{"compound": "ZrAu3Al2", "space_group": "P63/mmc", "system": "substitutional In on the Au site (11-fold site), 1 in 18", "method": "DFT-r2SCAN", "substitution energy [eV]": 1.22}
{"compound": "Sr3InO", "space_group": "Pm-3m", "system": "substitutional Cd on the In site, 1 in 8", "method": "DFT-PBEsol", "remark": "doubtful", "substitution energy [eV]": 0.67}
{"compound": "D022 NbPd3", "system": "substitutional Cd on the Nb site, 1 in 9", "method": "r2SCAN+SOC", "remark": "doubtful: it includes the strain energy of another functional's geometry", "substitution energy [eV]": 0.42}
{"compound": "Cu2ZnSnSe3Te", "space_group": "Cm", "system": "substitutional Mg on the Zn site, 1 in 4", "method": "DFT-r2SCAN", "substitution energy [eV]": -1.07}
{"compound": "La5In3O", "space_group": "Fmmm", "system": "substitutional Ge on the In site (9-fold site), 1 in 12", "method": "r2SCAN+rVV10", "substitution energy [eV]": -0.64}
{"compound": "β-bismuth orthoniobate", "system": "substitutional Hf on the Nb site (site 2 of 2), 1 in 4", "method": "DFT-PBEsol", "substitution energy [eV]": -0.10}
{"compound": "δ-Al3Ni2", "space_group": "P-3m1", "system": "Zn substituting for Ni, 1 in 12", "method": "DFT-r2SCAN", "substitution energy [eV]": 1.34}
{"compound": "Mg5Zn2In", "space_group": "Fmmm", "system": "substitutional Au on the In site, 1 in 4", "method": "DFT-HSE06", "substitution energy [eV]": -1.23}
{"compound": "HfCo6Ge4Si2", "space_group": "P312", "system": "substitutional Pb on the Ge site (site 1 of 3), 1 in 12", "method": "DFT (LDA)", "remark": "doubtful: it includes the strain energy of another functional's geometry", "substitution energy [eV]": 2.97}
{"compound": "CaTi2O4", "space_group": "Cmcm", "system": "Mg substituting for Ca, 1 in 6", "method": "DFT-PBEsol", "substitution energy [eV]": 1.41}
{"compound": "W2MoS4Se2", "space_group": "P-6m2", "system": "substitutional Bi on the Mo site, 1 in 4", "method": "r2SCAN+D3(BJ)", "substitution energy [eV]": 6.49}
{"compound": "fluorite-type PtSn2", "system": "substitutional Pd on the Sn site, 1 in 16", "method": "BEEF-vdW", "remark": "doubtful: it includes the strain energy of another functional's geometry", "substitution energy [eV]": 0.03}
{"compound": "TiMoC", "space_group": "R3m", "system": "substitutional B on the C site (site 2 of 2), 1 in 8", "method": "MS-PBEl", "remark": "doubtful: it includes the strain energy of another functional's geometry", "substitution energy [eV]": 0.61}
{"compound": "CdHg4Zn3Te8", "space_group": "Cm", "system": "substitutional Au on the Hg site (site 1 of 4), 1 in 12", "method": "DFT-PBEsol", "substitution energy [eV]": 0.56}
{"compound": "Ag2HgSnSe4", "space_group": "Pmn21", "system": "substitutional Sb on the Ag site, 1 in 8", "method": "DFT-PBEsol", "remark": "doubtful", "substitution energy [eV]": 0.95}
{"compound": "Ga5PAs3Sb", "space_group": "R3m", "system": "substitutional Bi on the As site (site 1 of 3), 1 in 12", "method": "MACE-MPA-0 (machine-learned potential)", "substitution energy [eV]": 1.10}
{"compound": "YAsO", "space_group": "Cm", "system": "Cl substituting for O, 1 in 10", "method": "TM", "remark": "doubtful: it includes the strain energy of another functional's geometry", "substitution energy [eV]": 3.91}
{"compound": "Ga2AlN2As", "space_group": "P3m1", "system": "Si substituting for Al (3-fold site), 1 in 6", "method": "DFT-r2SCAN", "substitution energy [eV]": 3.21}
{"compound": "MgRh2BiO6", "space_group": "R3", "system": "N substituting for O (3-fold site), 1 in 24", "method": "DFT-r2SCAN", "substitution energy [eV]": 3.09}
{"compound": "TaNb2Al", "space_group": "P4/mmm", "system": "substitutional Mo on the Ta site, 1 in 8", "method": "BLYP", "remark": "doubtful: it includes the strain energy of another functional's geometry", "substitution energy [eV]": 0.04}
{"compound": "clinopyroxene MgGeO3", "space_group": "C2/c", "system": "B substituting for Ge, 1 in 8", "method": "DFT-PBEsol", "substitution energy [eV]": 0.58}
{"compound": "Co4Si5", "space_group": "P21/m", "system": "substitutional Mn on the Co site (site 2 of 4), 1 in 16", "method": "DFT-r2SCAN", "substitution energy [eV]": 0.46}
{"compound": "Y4CuSeS2", "space_group": "P2/m", "system": "substitutional Sc on the Y site (next to 2 Cu, 3 S and 1 Se), 1 in 16", "method": "DFT-r2SCAN", "substitution energy [eV]": 0.44}
{"compound": "NbW5Mo2", "space_group": "I4/mmm", "system": "substitutional Sc on the Nb site, 1 in 4", "method": "optPBE-vdW", "remark": "doubtful: it includes the strain energy of another functional's geometry", "substitution energy [eV]": 0.65}